DFT results

BaZnOS (Cmcm) by HSEsol -> ΔH<sub>f</sub> -1.99 eV/atom
Cs3CoFeO5 (Pm) by r²SCAN+U -> ΔH<sub>f</sub> -1.51 eV/atom
LiCaAu (F-43m) by r2SCAN meta-GGA -> ΔH<sub>f</sub> -0.48 eV/atom
Ni<sub>3</sub>SbO<sub>6</sub> (P1) by r²SCAN+U -> ΔH<sub>f</sub> -1.32 eV/atom
NpSe<sub>3</sub> (P2<sub>1</sub>/m) by r2SCAN meta-GGA -> ΔH<sub>f</sub> -1.28 eV/atom
Ba<sub>4</sub>S<sub>3</sub> (Pm-3m) by r2SCAN meta-GGA -> ΔH<sub>f</sub> -2.04 eV/atom
TbCrO<sub>4</sub> (P2<sub>1</sub>/c) by r²SCAN+U -> ΔH<sub>f</sub> -2.73 eV/atom
Zr<sub>4</sub>Ge<sub>3</sub>As (Pm-3m) by DFT (PBE) -> ΔH<sub>f</sub> -0.85 eV/atom
cryolite-type Na<sub>3</sub>VF<sub>6</sub> by r²SCAN+U -> ΔH<sub>f</sub> -3.13 eV/atom
Pt<sub>4</sub>Cd<sub>3</sub>Zn (P4/mmm) by r2SCAN meta-GGA -> ΔH<sub>f</sub> -0.43 eV/atom
MgAgAu (P-3m1) by r2SCAN meta-GGA -> ΔH<sub>f</sub> -0.37 eV/atom
Pb2TiTcO6 (Amm2) by r²SCAN+U -> ΔH<sub>f</sub> -2.06 eV/atom
LiRa2OsO6 (Fm-3m) by r2SCAN meta-GGA -> ΔH<sub>f</sub> -2.18 eV/atom
α-BiI (C2/m) by HSE06+D3 -> ΔH<sub>f</sub> -0.30 eV/atom
Rb<sub>2</sub>Fe<sub>5</sub>O<sub>9</sub> (P-3m1) by r²SCAN+U -> ΔH<sub>f</sub> -1.67 eV/atom
BI<sub>3</sub> (P6<sub>3</sub>/m) by r2SCAN meta-GGA -> ΔH<sub>f</sub> -0.11 eV/atom [expt.: formation enthalpy = -11.3 kcal/mol (hydrolysis solution calorimetry)]
Ba<sub>3</sub>Nb<sub>5</sub>O<sub>10</sub> (I4mm) by r2SCAN meta-GGA -> ΔH<sub>f</sub> -2.82 eV/atom
EuPtIn4 (Cmcm) by r2SCAN meta-GGA -> ΔH<sub>f</sub> -0.64 eV/atom
Cs<sub>2</sub>PtO<sub>2</sub> (Immm) by r²SCAN+rVV10 -> ΔH<sub>f</sub> -1.16 eV/atom
K<sub>3</sub>NaFeCl<sub>6</sub> (C2/m) by r²SCAN+U+rVV10 -> ΔH<sub>f</sub> -1.89 eV/atom
Rb2CaCrF6 (I41md) by r²SCAN+U -> ΔH<sub>f</sub> -3.30 eV/atom
KVMoO6 (P21) by r²SCAN+rVV10 -> ΔH<sub>f</sub> -2.37 eV/atom
VO<sub>2</sub> (P6<sub>1</sub>22) by r²SCAN+U -> ΔH<sub>f</sub> -2.33 eV/atom [expt.: VO2 (P21/c): formation enthalpy = -716.1 kJ/mol (298 K)]
TiFeGe (Pnma) by r2SCAN meta-GGA -> ΔH<sub>f</sub> -0.51 eV/atom
LiCaBO<sub>3</sub> (P-6c2) by r2SCAN meta-GGA -> ΔH<sub>f</sub> -2.83 eV/atom
Ba<sub>3</sub>Lu<sub>2</sub>Au<sub>2</sub>O<sub>5</sub> (I4/mmm) by HSE06+D3 -> ΔH<sub>f</sub> -2.62 eV/atom
RbLa<sub>2</sub>CuS<sub>6</sub> (C2/c) by r²SCAN+rVV10 -> ΔH<sub>f</sub> -1.61 eV/atom
Mg<sub>2</sub>VO<sub>3</sub> (C2/m) by r2SCAN meta-GGA -> ΔH<sub>f</sub> -2.71 eV/atom
Sb<sub>2</sub>O<sub>3</sub> (Pnma) by r2SCAN meta-GGA -> ΔH<sub>f</sub> -1.39 eV/atom [expt.: Sb4O6 (cubic, Fd-3m): formation enthalpy = -1409.2 kJ/mol, or -1.4605 eV/atom (298 K)]
Cu<sub>3</sub>InSnSe<sub>5</sub> (P1) by r²SCAN+rVV10 -> ΔH<sub>f</sub> -0.40 eV/atom
LiB3F10 (P1) by r2SCAN meta-GGA -> ΔH<sub>f</sub> -3.07 eV/atom
CaHfN2 (R-3m) by HSE06 hybrid DFT -> ΔH<sub>f</sub> -1.64 eV/atom